## TiAlN2 (space group I4_1/amd), I at a vacancy trap on the Al sublattice
r2SCAN+rVV10 on rescaled r2SCAN geometries results
remark: not checked against measurements; the small cell strains the interstitial, raising its energy; the lone vacancy reconstructs, with one Ti atom moved from its own site to a site of Al
log10 of the vacancies per host atom needed to trap half of the I (100 °C): -57.0
log10 of the vacancies per host atom needed to trap half of the I (400 °C): -31.6
log10 of the vacancies per host atom needed to trap half of the I (800 °C): -19.8